Relaxed structures from a DFT study of an Al vacancy near the interface of Si3N4 on the polar faces of Al0.25Ga0.75N

They can include metastable forms and reference structures, such as a clean host or a free molecule. Learned potentials proposed many of the starting structures, and made any amorphous part.

A periodic cell (Al19Ga55H21N146Si50, net moment 1 μB), relaxed in r2SCAN:
291
Lattice="11.4786 0 0 -0.4415 11.4701 0 -0.3003 -0.2072 23.7841" pbc="T T T"
H 7.281 10.313 0.009
N 10.194 1.202 0.471
N 0.039 6.631 0.534
N 9.172 4.41 0.678
N 6.989 1.984 0.775
N 3.83 2.717 0.83
N 0.747 3.523 0.835
N 6.089 5.027 0.764
N 2.126 8.899 0.827
N 10.558 9.68 0.807
N 4.302 11.081 0.772
N 1.632 0.421 0.93
N 3.102 5.803 0.92
N 8.303 7.371 0.914
N 5.241 8.043 0.902
N 7.469 10.423 0.995
Ga 8.741 2.501 1.238
Al 0.4 1.682 1.349
Ga 10.139 7.858 1.33
Al 9.249 10.969 1.308
Ga 6.54 0.279 1.41
Ga 3.356 0.897 1.424
Ga 5.687 3.191 1.395
Ga 2.577 4.1 1.45
Ga 10.949 4.874 1.397
Ga 7.833 5.574 1.446
Al 4.76 6.269 1.441
Ga 1.791 7.045 1.357
Al 0.835 10.189 1.391
Ga 6.986 8.633 1.535
Ga 3.901 9.33 1.486
N 8.789 2.517 3.247
N 9.227 10.939 3.226
N 0.356 1.755 3.265
N 10.962 4.846 3.308
N 1.736 7.104 3.346
N 10.103 7.843 3.289
N 0.856 10.083 3.298
N 6.529 0.207 3.355
N 3.483 0.956 3.368
N 5.66 3.32 3.353
N 2.573 4.057 3.397
N 7.821 5.551 3.368
N 4.815 6.326 3.357
N 6.945 8.618 3.439
N 3.893 9.323 3.42
Ga 1.68 0.444 3.91
Ga 10.095 1.242 3.936
Ga 6.997 2.013 3.923
Ga 9.199 4.29 3.948
Al 3.04 5.829 3.921
Ga 10.55 9.651 3.925
Ga 3.899 2.754 3.979
Ga 0.802 3.519 3.961
Al 6.081 5.061 3.975
Ga -0.029 6.61 3.989
Ga 8.327 7.349 3.979
Al 5.207 8.08 4.02
Al 2.132 8.853 3.97
Ga 7.454 10.433 3.962
Ga 4.338 11.13 3.998
N 2.996 5.836 5.847
N 1.93 8.786 5.824
N 4.879 -0.042 5.899
N 1.683 0.466 5.888
N 10.096 1.229 5.891
N 7.008 1.973 5.897
N 3.889 2.769 5.925
N 0.771 3.541 5.918
N 9.252 4.303 5.898
N 6.108 5.023 5.859
N -0.038 6.539 5.94
N 8.352 7.36 5.914
N 5.32 7.998 5.859
N 10.528 9.657 5.878
N 7.431 10.456 5.918
Ga 8.775 2.512 6.513
Ga 5.671 3.254 6.532
Ga 2.561 4.059 6.525
Al 10.977 4.795 6.522
Ga 7.869 5.562 6.492
Ga 4.766 6.313 6.527
Al 1.719 7.067 6.505
Ga 10.126 7.872 6.527
Ga 6.976 8.649 6.515
Ga 9.215 10.917 6.543
Al 6.62 0.238 6.553
Ga 3.406 1.003 6.58
Ga 0.376 1.741 6.558
Ga 0.828 10.16 6.562
N 6.553 0.216 8.441
N 10.992 4.784 8.42
N 7.829 5.55 8.432
N 1.727 7.083 8.389
N 3.414 1.01 8.531
N 0.418 1.698 8.531
N 8.762 2.501 8.456
N 5.633 3.274 8.493
N 2.61 4.005 8.487
N 4.829 6.295 8.484
N 10.116 7.909 8.473
N 6.964 8.623 8.456
N 0.841 10.197 8.528
N 9.213 10.914 8.496
N 3.931 9.331 8.624
Ga 9.201 4.31 9.032
Ga -0.039 6.595 9.031
Ga 8.327 7.353 9.014
Al 5.253 8.059 9.015
Ga 4.318 11.163 9.046
Ga 10.089 1.233 9.115
Ga 6.988 2.002 9.099
Al 3.899 2.763 9.11
Ga 0.842 3.514 9.137
Al 6.112 5.022 9.052
Ga 3.025 5.811 9.1
Ga 2.128 8.848 9.104
Ga 7.435 10.4 9.095
Al 1.714 0.452 9.181
Ga 10.557 9.69 9.193
N 6.133 4.992 10.947
N 8.349 7.375 10.925
N 5.223 8.072 10.915
N 3.904 2.762 11.008
N 9.196 4.308 10.955
N 2.966 5.837 11.045
N -0.017 6.635 10.953
N 4.266 11.052 11.004
N 1.687 0.452 11.102
N 10.07 1.292 11.059
N 7.042 1.977 11.068
N 0.819 3.491 11.138
N 2.168 8.799 11.084
N 7.434 10.407 11.053
N 10.558 9.752 11.213
Ga 10.967 4.862 11.532
Ga 6.47 0.164 11.591
Al 8.789 2.576 11.584
Ga 5.672 3.225 11.637
Ga 7.863 5.616 11.585
Ga 4.787 6.263 11.559
Ga 10.101 7.896 11.606
Ga 6.99 8.59 11.564
Al 3.928 9.256 11.579
Ga 3.475 0.967 11.716
Al 0.352 1.704 11.662
Al 1.668 7.064 11.681
Ga 2.603 4.054 11.789
Ga 9.134 11.022 11.764
Ga 0.942 10.113 11.875
H 0.225 1.505 13.239
H 3.723 1.123 13.293
N 6.092 0.009 13.421
N 8.941 2.943 13.39
N 10.792 5.198 13.457
N 8.073 5.768 13.501
N 5.008 6.106 13.456
N 9.992 7.816 13.499
N 6.979 8.281 13.451
N 4.056 8.689 13.546
N 1.393 7.148 13.551
N 5.574 3.14 13.73
N 2.951 4.274 13.661
N 9.021 -0.007 13.806
N 1.572 9.829 13.817
H 6.547 3.391 13.947
H -0.018 4.532 13.877
Si 9.146 4.564 13.939
H 4.259 9.627 13.932
Si 8.394 7.413 14.009
Si 5.486 7.618 14.041
Si -0.215 6.839 14.12
Si 4.554 4.655 14.215
H 0.442 2.648 14.297
Si 2.383 8.342 14.314
H 9.32 10.968 14.36
Si 5.602 1.342 14.45
Si 6.955 11.18 14.485
Si 8.837 1.718 14.569
N 0.549 3.386 15.006
N 7.258 1.381 15.146
Si 2.17 3.897 15.123
Si 0.893 10.602 15.111
N 1.523 0.804 15.377
N 10.667 10.647 15.534
N 9.199 4.318 15.607
N 3.368 2.737 15.71
N 8.462 7.856 15.715
N 4.656 0.463 15.771
N 10.092 1.834 15.772
N 5.685 7.654 15.754
N 6.585 10.175 15.789
N 4.707 4.836 15.947
N -0.386 6.791 15.871
Si 10.614 3.456 16.03
N 2.805 8.046 16.004
Si -0.103 0.807 16.138
Si 3.02 1.176 16.144
H 9.04 5.112 16.213
N 1.947 5.253 16.248
Si 7.032 8.586 16.296
Si 4.368 7.928 16.747
Si 4.537 3.345 16.841
Si 9.803 7.584 16.751
N 1.281 10.021 16.752
Si 5.265 10.863 16.779
H 6.423 2.067 16.926
Si 0.497 5.751 17.007
Si 3.44 5.394 17.054
Si -0.37 10.197 17.154
N 4.241 9.575 17.387
N 11.072 4.208 17.471
Si 2.505 9.163 17.453
N 5.696 2.367 17.582
H 6.808 6.044 17.692
N 2.592 1.351 17.792
N 10.296 8.915 17.795
N -0.148 0.315 17.863
N 9.396 6.433 17.943
N 6.851 0.121 18.031
N 4.051 6.702 17.952
N 7.08 8.766 18.009
N 3.49 4.005 18.055
H 2.033 0.615 18.197
N 0.603 6.745 18.444
H 8.745 2.137 18.499
Si 7.925 5.991 18.649
Si 7.369 10.359 18.735
Si 2.665 2.733 18.793
Si 10.059 3.885 18.909
Si 5.915 1.277 19.009
N 9.639 2.204 18.98
N 8.351 4.426 19.196
Si 10.564 6.511 19.227
N 2.104 8.848 19.191
Si 10.358 0.683 19.278
N 8.975 10.67 19.362
Si 10.107 9.295 19.498
Si 6.498 8.124 19.573
Si 4.271 6.278 19.675
N 4.975 -0.06 19.809
N 1.29 3.027 19.821
Si 1.602 7.267 19.796
N 10.925 4.977 19.934
N 3.802 2.307 19.984
N 5.422 4.904 20.017
N 2.562 5.859 20.13
N 7.495 6.862 20.102
N 4.89 7.924 20.126
N 6.395 2.478 20.231
N 9.898 7.77 20.173
N 6.635 9.754 20.172
Si 7.107 4.045 20.294
N 2.137 0.319 20.365
Si 1.714 10.064 20.435
Si 1.121 4.653 20.469
N -0.031 9.888 20.454
Si 4.89 3.373 20.61
Si 3.77 0.744 20.65
Si 4.778 9.738 20.656
Si 1.122 1.597 20.908
N 10.983 0.935 20.998
H -0.391 10.701 20.97
Si 8.691 7.374 21.323
N 0.703 7.369 21.416
H 0.162 8.234 21.375
N 3.135 9.878 21.53
Si 7.258 10.096 21.77
N 8.363 0.286 22.011
N 7.345 4.322 22.033
N 0.771 4.83 22.182
N 9.543 6.03 22.215
N 8.205 8.75 22.174
H 7.559 0.831 22.345
N 4.068 0.944 22.329
N 4.506 3.651 22.267
N 5.527 10.15 22.26
Si 9.802 1.258 22.372
N 1.664 2.298 22.394
N 10.104 3.038 22.376
H 5.471 6.143 22.392
Si -0.166 6.243 22.5
Si 8.954 4.406 22.688
Si 5.763 4.753 22.796
Si 4.046 10.829 22.808
Si 3.42 2.416 22.894
Si 0.366 3.351 22.896
H 1.908 8.671 23.589
H 10.192 9.444 23.567
H 7.947 7.319 23.687
H 4.969 7.896 23.665

A periodic cell (Al19Ga55H21N146Si50, charge +1), relaxed in r2SCAN:
291
Lattice="11.4786 0 0 -0.4415 11.4701 0 -0.3003 -0.2072 23.7841" pbc="T T T"
H 7.396 10.144 0.04
N 10.225 1.178 0.469
N 0.068 6.614 0.534
N 9.199 4.388 0.678
N 7.022 1.945 0.775
N 3.855 2.688 0.834
N 0.774 3.505 0.834
N 6.11 5.004 0.786
N 2.178 8.877 0.848
N 10.602 9.658 0.804
N 4.324 11.046 0.781
N 1.672 0.401 0.937
N 8.326 7.359 0.948
N 3.138 5.779 1.006
N 5.28 8.017 0.954
N 7.509 10.364 1.02
Ga 8.774 2.471 1.245
Ga 10.172 7.841 1.336
Al 9.288 10.936 1.317
Ga 6.574 0.226 1.398
Al 0.429 1.662 1.353
Ga 5.715 3.151 1.398
Ga 10.976 4.854 1.404
Ga 7.868 5.549 1.445
Ga 1.809 7.038 1.373
Al 0.877 10.159 1.403
Ga 3.402 0.865 1.451
Ga 2.6 4.049 1.47
Al 4.815 6.258 1.512
Ga 7.003 8.595 1.633
Ga 3.948 9.302 1.555
N 8.829 2.475 3.246
N 9.282 10.906 3.229
N 6.566 0.164 3.344
N 0.404 1.718 3.265
N 5.697 3.266 3.346
N 11.006 4.812 3.311
N 10.162 7.815 3.288
N 0.906 10.06 3.299
N 3.524 0.91 3.382
N 2.615 4.011 3.404
N 7.872 5.506 3.36
N 4.866 6.306 3.438
N 1.779 7.075 3.351
N 6.974 8.572 3.541
N 3.951 9.275 3.483
Ga 1.728 0.407 3.945
Ga 10.144 1.208 3.942
Ga 7.036 1.958 3.933
Ga 9.246 4.243 3.95
Al 3.069 5.787 3.922
Ga 10.607 9.622 3.941
Ga 3.941 2.7 3.999
Ga 0.84 3.478 3.97
Al 6.142 4.995 3.961
Ga 0.02 6.575 4.002
Ga 8.401 7.293 3.966
Al 2.175 8.831 4.015
Ga 7.507 10.422 3.961
Ga 4.383 11.095 4.082
Al 5.236 8.061 4.216
N 6.199 4.91 5.828
N 3.018 5.772 5.834
N 1.993 8.746 5.835
N 1.742 0.419 5.916
N 10.159 1.199 5.893
N 7.067 1.905 5.903
N 3.93 2.714 5.941
N 0.813 3.489 5.923
N 9.31 4.247 5.896
N 0.029 6.482 5.949
N 8.475 7.278 5.885
N 10.584 9.626 5.893
N 7.503 10.445 5.905
N 4.468 11.287 5.952
N 5.368 7.961 6.131
Ga 4.817 6.108 6.42
Ga 7.19 8.615 6.406
Al 6.607 0.166 6.547
Ga 8.821 2.459 6.513
Ga 5.724 3.161 6.532
Ga 2.594 3.99 6.526
Al 11.028 4.749 6.525
Ga 7.936 5.503 6.477
Al 1.777 7.055 6.5
Ga 10.221 7.83 6.524
Ga 9.284 10.897 6.543
Ga 3.508 0.894 6.592
Ga 0.44 1.689 6.572
Ga 0.92 10.093 6.576
Al 5.324 7.999 8.131
N 11.034 4.753 8.426
N 7.868 5.517 8.412
N 4.858 6.192 8.387
N 1.792 7.067 8.398
N 7.085 8.605 8.358
N 6.58 0.16 8.46
N 8.801 2.464 8.46
N 5.673 3.226 8.497
N 2.643 3.947 8.489
N 10.177 7.879 8.471
N 9.285 10.888 8.497
N 3.496 0.907 8.57
N 0.474 1.651 8.551
N 0.974 10.128 8.572
Ga 9.233 4.281 9.021
Al 6.145 4.993 9.014
Ga 0.01 6.568 9.028
Ga 8.373 7.323 8.975
Ga 10.134 1.207 9.121
Ga 7.024 1.961 9.098
Al 3.939 2.706 9.108
Ga 0.873 3.478 9.142
Ga 3.068 5.766 9.056
Ga 7.489 10.368 9.056
Al 1.777 0.409 9.213
Ga 10.63 9.66 9.185
Ga 4.409 11.082 9.2
Ga 2.224 8.756 9.253
N 4.287 8.982 9.302
N 4.992 8.325 10.736
N 9.181 4.324 10.946
N 6.105 5.054 10.911
N 8.303 7.402 10.885
N 3.901 2.797 11.015
N 2.928 5.856 11.011
N -0.036 6.643 10.953
N 7.419 10.447 11.019
N 10.069 1.302 11.066
N 7.039 2.007 11.073
N 0.812 3.5 11.145
N 4.23 11.152 11.114
N 1.688 0.469 11.151
N 2.099 8.82 11.188
N 10.536 9.764 11.21
Ga 4.726 6.327 11.442
Ga 6.922 8.645 11.431
Ga 10.952 4.869 11.524
Ga 6.472 0.202 11.618
Al 8.787 2.591 11.58
Ga 5.673 3.27 11.621
Ga 7.844 5.641 11.555
Ga 10.069 7.909 11.579
Al 0.341 1.718 11.678
Al 1.634 7.07 11.707
Al 3.808 9.399 11.69
Ga 3.46 1.04 11.769
Ga 2.591 4.076 11.765
Ga 9.117 11.034 11.752
Ga 0.879 10.137 11.914
H 0.205 1.536 13.256
N 6.913 8.284 13.344
N 6.085 0.009 13.435
H 3.794 1.229 13.361
N 8.926 2.964 13.385
N 10.758 5.217 13.449
N 4.947 6.155 13.382
N 8.032 5.782 13.477
N 9.953 7.825 13.473
N 1.365 7.143 13.575
N 4.021 8.726 13.569
N 5.568 3.187 13.715
N 2.936 4.291 13.657
N 9.003 0.018 13.809
N 1.54 9.839 13.841
H 6.538 3.431 13.946
H -0.055 4.551 13.874
Si 9.114 4.585 13.928
Si 8.345 7.434 13.959
Si 5.447 7.648 14.007
H 4.236 9.644 13.997
Si -0.257 6.851 14.114
Si 4.548 4.693 14.182
H 0.42 2.676 14.29
Si 2.343 8.351 14.331
Si 5.563 1.357 14.42
H 9.304 10.995 14.357
Si 6.943 11.215 14.499
Si 8.815 1.746 14.567
N 0.525 3.416 15
N 7.23 1.415 15.14
Si 2.14 3.932 15.127
Si 0.871 10.621 15.131
N 1.504 0.824 15.383
N 10.646 10.668 15.541
N 9.172 4.345 15.597
N 3.336 2.772 15.71
N 5.66 7.674 15.72
N 8.424 7.877 15.676
N 4.634 0.486 15.766
N 10.07 1.858 15.774
N 6.566 10.191 15.784
N 4.691 4.865 15.919
N -0.419 6.811 15.864
Si 10.586 3.481 16.024
N 2.781 8.054 16.014
Si -0.128 0.828 16.143
Si 3.005 1.196 16.137
H 9.007 5.134 16.207
N 1.928 5.279 16.251
Si 7.006 8.601 16.286
Si 9.764 7.604 16.732
Si 4.354 7.942 16.738
Si 4.54 3.372 16.823
N 1.259 10.036 16.766
Si 5.249 10.884 16.773
H 6.416 2.08 16.913
Si 3.428 5.417 17.047
Si 0.469 5.776 17.002
Si -0.394 10.215 17.16
N 4.223 9.591 17.37
N 11.049 4.23 17.465
Si 2.487 9.176 17.458
N 5.685 2.38 17.567
H 6.787 6.051 17.698
N 2.587 1.369 17.787
N 10.263 8.93 17.787
N -0.161 0.335 17.867
N 9.372 6.455 17.935
N 4.052 6.716 17.945
N 6.838 0.133 18.024
N 3.491 4.019 18.041
N 7.061 8.773 18
H 1.995 0.646 18.17
N 0.584 6.766 18.438
H 8.73 2.152 18.517
Si 7.909 6 18.649
Si 7.356 10.369 18.73
Si 2.669 2.746 18.793
Si 10.048 3.896 18.909
Si 5.902 1.288 19.006
N 9.629 2.218 18.988
N 8.345 4.44 19.198
Si 10.547 6.526 19.219
N 2.101 8.851 19.189
Si 10.346 0.696 19.282
N 8.961 10.683 19.36
Si 10.09 9.306 19.495
Si 6.492 8.134 19.572
Si 4.266 6.289 19.671
N 4.971 -0.057 19.804
N 1.291 3.034 19.819
Si 1.591 7.274 19.79
N 10.922 4.991 19.929
N 3.805 2.311 19.981
N 5.414 4.914 20.019
N 2.553 5.865 20.114
N 7.489 6.871 20.105
N 4.883 7.931 20.121
N 6.391 2.489 20.222
N 9.883 7.779 20.175
N 6.633 9.761 20.17
Si 7.107 4.052 20.3
N 2.137 0.321 20.356
N -0.039 9.891 20.443
Si 1.709 10.065 20.432
Si 1.119 4.66 20.463
Si 4.888 3.381 20.616
Si 3.769 0.743 20.65
Si 4.773 9.74 20.656
Si 1.123 1.596 20.902
N 10.984 0.934 20.994
H -0.398 10.706 20.959
Si 8.683 7.377 21.336
N 0.694 7.369 21.409
H 0.155 8.235 21.376
N 3.127 9.874 21.527
Si 7.247 10.103 21.775
N 8.363 0.287 22.022
N 7.35 4.318 22.04
N 0.78 4.826 22.18
N 9.547 6.03 22.221
N 8.192 8.752 22.184
N 4.073 0.929 22.331
N 4.51 3.643 22.277
N 5.522 10.143 22.256
H 7.566 0.831 22.376
Si 9.811 1.249 22.378
N 1.672 2.286 22.392
N 10.119 3.031 22.377
H 5.471 6.133 22.415
Si -0.161 6.239 22.502
Si 8.966 4.398 22.691
Si 5.77 4.743 22.816
Si 4.045 10.809 22.816
Si 3.431 2.397 22.901
Si 0.377 3.343 22.896
H 1.982 8.66 23.613
H 10.243 9.427 23.564
H 7.943 7.338 23.727
H 5.026 7.875 23.718

A periodic cell (Al19Ga55H21N146Si50, charge +1), relaxed in r2SCAN:
291
Lattice="11.4786 0 0 -0.4415 11.4701 0 -0.3003 -0.2072 23.7841" pbc="T T T"
H 7.191 10.326 0.056
N 10.18 1.221 0.475
N 0.035 6.658 0.537
N 9.163 4.433 0.682
N 6.971 2.003 0.821
N 3.82 2.743 0.837
N 0.739 3.546 0.835
N 6.072 5.069 0.776
N 10.542 9.706 0.812
N 4.291 11.105 0.791
N 1.627 0.445 0.944
N 8.278 7.412 0.941
N 2.129 8.934 0.868
N 3.103 5.838 0.966
N 5.213 8.095 0.972
N 7.431 10.443 1.034
Ga 8.733 2.522 1.234
Al 0.391 1.703 1.345
Ga 10.127 7.882 1.327
Al 9.223 10.989 1.302
Ga 3.351 0.921 1.436
Ga 5.67 3.229 1.395
Ga 2.566 4.128 1.446
Ga 10.944 4.9 1.392
Ga 7.825 5.601 1.44
Ga 1.782 7.081 1.374
Al 0.821 10.215 1.403
Ga 6.499 0.305 1.454
Al 4.753 6.319 1.48
Ga 6.956 8.656 1.598
Ga 3.881 9.395 1.58
N 8.784 2.545 3.247
N 9.2 10.96 3.228
N 0.34 1.781 3.261
N 10.953 4.872 3.305
N 10.085 7.865 3.295
N 0.83 10.109 3.304
N 6.491 0.245 3.419
N 3.473 1.002 3.383
N 5.647 3.376 3.357
N 2.558 4.096 3.399
N 7.812 5.578 3.371
N 4.806 6.407 3.434
N 1.721 7.139 3.358
N 6.901 8.639 3.525
N 3.868 9.418 3.522
Ga 1.666 0.466 3.89
Ga 10.085 1.264 3.925
Ga 6.991 2.066 3.902
Ga 0.791 3.541 3.948
Ga 9.195 4.315 3.938
Al 3.018 5.866 3.922
Ga 10.531 9.674 3.922
Ga 3.886 2.803 3.968
Al 6.074 5.108 3.978
Ga -0.038 6.634 3.988
Ga 8.32 7.366 3.975
Al 2.093 8.889 4.034
Ga 7.436 10.47 3.962
Al 5.144 8.171 4.092
Ga 4.305 11.245 4.201
N 1.955 8.786 5.85
N 1.719 0.461 5.87
N 10.102 1.239 5.884
N 7.006 2.01 5.883
N 3.897 2.79 5.913
N 0.769 3.542 5.908
N 9.244 4.31 5.895
N 6.102 5.083 5.867
N 2.988 5.851 5.859
N -0.061 6.528 5.944
N 8.328 7.367 5.919
N 10.491 9.674 5.877
N 7.387 10.476 5.923
N 5.112 8.2 6.103
Ga 3.54 0.934 6.428
Al 6.574 0.287 6.478
Ga 0.408 1.732 6.535
Ga 8.782 2.518 6.501
Ga 5.667 3.28 6.512
Ga 2.552 4.048 6.511
Al 10.973 4.789 6.511
Ga 7.878 5.561 6.502
Al 1.693 7.102 6.468
Ga 10.136 7.882 6.514
Ga 7.063 8.675 6.548
Ga 0.846 10.133 6.499
Ga 9.209 10.941 6.531
Ga 4.732 6.262 6.573
N 4.335 9.218 6.751
N 4.256 9.185 8.055
N 6.54 0.186 8.372
N 3.448 0.953 8.436
N 8.768 2.479 8.445
N 11.003 4.761 8.413
N 7.844 5.529 8.439
N 1.758 7.061 8.378
N 0.431 1.679 8.509
N 5.647 3.247 8.473
N 2.616 3.976 8.475
N 4.846 6.225 8.505
N 10.146 7.895 8.466
N 7.026 8.593 8.465
N 0.854 10.177 8.498
N 9.217 10.908 8.485
Ga 9.214 4.283 9.032
Ga -0.038 6.556 9.024
Ga 8.381 7.315 9.026
Al 5.36 7.939 9.025
Ga 4.328 11.136 8.978
Al 1.735 0.436 9.123
Ga 10.104 1.224 9.104
Ga 6.995 1.977 9.075
Al 3.912 2.723 9.063
Ga 0.851 3.488 9.129
Al 6.14 4.966 9.066
Ga 3.031 5.764 9.111
Ga 1.968 8.781 9.133
Ga 7.446 10.395 9.082
Ga 10.547 9.684 9.186
N -0.002 6.614 10.944
N 8.363 7.351 10.927
N 5.226 8.05 10.878
N 4.281 10.979 10.909
N 1.698 0.423 11.043
N 10.079 1.273 11.046
N 7.047 1.945 11.041
N 3.913 2.721 10.967
N 9.206 4.288 10.95
N 6.146 4.96 10.952
N 2.977 5.804 11.044
N 2.196 8.775 11.043
N 7.441 10.389 11.033
N 0.828 3.466 11.127
N 10.569 9.733 11.2
Ga 10.978 4.836 11.536
Ga 6.469 0.136 11.57
Al 0.367 1.675 11.639
Al 8.795 2.554 11.576
Ga 5.673 3.186 11.628
Ga 7.875 5.591 11.594
Ga 4.797 6.229 11.56
Ga 10.115 7.877 11.609
Ga 7.005 8.573 11.556
Al 3.949 9.225 11.58
Ga 3.479 0.923 11.661
Al 1.681 7.024 11.684
Ga 2.614 4.011 11.784
Ga 9.141 11.01 11.764
Ga 0.949 10.11 11.87
H 3.677 1.029 13.228
H 0.262 1.45 13.213
N 6.089 -0.001 13.398
N 8.944 2.928 13.379
N 5.015 6.094 13.45
N 6.982 8.267 13.436
N 10.798 5.186 13.454
N 8.079 5.756 13.502
N 1.396 7.143 13.539
N 9.996 7.805 13.494
N 4.061 8.678 13.524
N 2.955 4.259 13.65
N 5.574 3.117 13.716
N 9.029 -0.027 13.788
N 1.574 9.823 13.794
H 6.549 3.37 13.925
H -0.014 4.519 13.882
Si 9.151 4.548 13.939
H 4.265 9.615 13.916
Si 8.399 7.403 14.009
Si 5.493 7.605 14.04
Si -0.212 6.828 14.121
Si 4.556 4.64 14.212
H 0.451 2.631 14.301
Si 2.386 8.335 14.309
H 9.326 10.95 14.35
Si 5.624 1.331 14.455
Si 6.958 11.159 14.466
Si 8.849 1.703 14.56
N 0.553 3.377 15
N 7.27 1.361 15.13
Si 2.174 3.89 15.12
Si 0.896 10.596 15.098
N 1.531 0.796 15.37
N 10.671 10.64 15.521
N 9.201 4.302 15.604
N 3.374 2.732 15.702
N 5.689 7.652 15.747
N 8.463 7.852 15.711
N 4.664 0.461 15.759
N 10.101 1.824 15.759
N 6.588 10.169 15.78
N 4.71 4.83 15.939
N -0.384 6.784 15.867
Si 10.618 3.445 16.032
N 2.812 8.044 15.989
Si -0.096 0.798 16.133
Si 3.025 1.173 16.141
H 9.036 5.095 16.211
N 1.949 5.25 16.237
Si 7.035 8.584 16.3
Si 4.37 7.926 16.742
N 1.282 10.007 16.734
Si 4.538 3.342 16.84
Si 9.804 7.579 16.75
Si 5.272 10.861 16.777
H 6.431 2.069 16.938
Si 3.441 5.392 17.05
Si 0.5 5.745 17.007
Si -0.368 10.189 17.145
N 4.242 9.574 17.377
N 11.075 4.205 17.468
Si 2.508 9.164 17.451
N 5.696 2.366 17.584
H 6.808 6.045 17.695
N 2.597 1.349 17.789
N 10.294 8.913 17.79
N -0.144 0.308 17.855
N 9.395 6.429 17.942
N 4.05 6.702 17.946
N 6.846 0.119 18.033
N 3.489 4.003 18.049
N 7.076 8.769 18.011
H 2.04 0.612 18.197
N 0.603 6.748 18.439
H 8.737 2.139 18.51
Si 7.924 5.992 18.654
Si 7.366 10.361 18.743
Si 2.668 2.732 18.794
Si 10.058 3.887 18.91
Si 5.911 1.279 19.018
N 9.643 2.205 18.969
N 8.352 4.429 19.204
Si 10.564 6.514 19.227
N 2.104 8.855 19.187
Si 10.359 0.684 19.272
N 8.974 10.672 19.358
Si 10.105 9.298 19.494
Si 6.494 8.127 19.578
Si 4.268 6.282 19.676
N 4.975 -0.059 19.821
N 1.293 3.031 19.822
Si 1.601 7.272 19.793
N 10.927 4.98 19.933
N 3.808 2.307 19.983
N 5.418 4.909 20.019
N 2.56 5.864 20.126
N 7.493 6.865 20.105
N 4.885 7.928 20.125
N 6.396 2.482 20.239
N 9.893 7.774 20.171
N 6.635 9.755 20.183
Si 7.104 4.053 20.302
N 2.136 0.326 20.369
N -0.033 9.894 20.447
Si 1.712 10.07 20.436
Si 1.123 4.659 20.469
Si 4.889 3.378 20.617
Si 3.769 0.747 20.66
Si 4.776 9.74 20.668
Si 1.119 1.603 20.911
N 10.979 0.944 20.997
H -0.396 10.704 20.967
Si 8.689 7.379 21.328
N 0.701 7.378 21.41
H 0.162 8.244 21.369
N 3.131 9.885 21.538
Si 7.254 10.096 21.786
N 8.359 0.287 22.019
N 7.332 4.341 22.043
N 0.771 4.842 22.184
N 9.542 6.04 22.219
N 8.2 8.748 22.19
H 7.549 0.837 22.329
N 4.063 0.953 22.341
N 4.499 3.663 22.273
N 5.523 10.151 22.277
Si 9.795 1.269 22.369
N 1.657 2.308 22.397
N 10.094 3.05 22.378
H 5.451 6.171 22.393
Si -0.166 6.257 22.498
Si 8.946 4.422 22.689
Si 5.746 4.782 22.799
Si 4.04 10.837 22.821
Si 3.412 2.428 22.899
Si 0.359 3.365 22.894
H 1.949 8.719 23.634
H 10.182 9.468 23.572
H 7.907 7.396 23.717
H 4.931 7.971 23.735
